Computed values

Within r²SCAN+rVV10, Pca2₁ Hf0.5Zr0.5O2 with 6.25% Ce on the cation sites (ε = 0% (biaxial), (001) film, Hf15Zr15Ce2O64 SQS supercell, uniform P reversal, oxygen moving across the cation planes via a Pbcm structure) (remark: this method missed its lab check; real films switch at far lower fields) is found to have an intrinsic coercive field from max. dE/dP along the path, forward switching of 15.3 MV/cm and an intrinsic coercive field for backward switching, from the steepest slope of the energy path of 15.3 MV/cm.

The reaction SiH2Cl2(g) → SiHCl2* + H* (dissociative adsorption) at two neighbouring top atoms (bare Si and bare Si) on otherwise H-saturated Si(111) (cell cross-section 1.15 nm² parallel to the surface) was studied in r²SCAN+rVV10 (remark: not checked against measurements), where its adsorption energy of the reactant before it reacts (negative values mean binding) equals -0.31 eV and its reaction energy relative to the separated reactants equals -2.55 eV.

Isopropoxodimethylaluminium adsorbed on a full inhibitor layer of (dimethylamino)trimethylsilane (bound by SiMe3(NMe2) + H* → SiC3H9* + C2H7N; 2.8 per nm²) on amorphous SiO2 with 4.1 OH per nm² (1.45 nm² cell) was studied in transition-state theory on rev-vdW-DF2//r²SCAN+rVV10 (remark: not checked against measurements; one patch of a glass that a learned potential made; the slab has a lower form; with estimated vibrations), where its 150 °C rate constant for desorption as the intact molecule, as log10(k/s⁻¹) equals 12.7.

the aqueous conversion of [WO(C2H2O3)(OH)2(H2O)] (distorted octahedral, singlet, ligand bound by 1 alcohol O and 1 carboxyl O) to [WO2(C2H3O3)(OH)(H2O)] (octahedral, singlet, ligand bound by 1 alcohol OH and 1 carboxyl O, protonated at coordinated alcohol O) (balanced by liquid water; ligand, in any protonation state: glycolate) was studied in LC-ωPBE-D3(BJ)/SMD//B3LYP-D4 with no outer waters (remark: not checked against measurements), where its standard Gibbs energy change (ΔG°, 25 °C) equals 12.0 kJ mol⁻¹.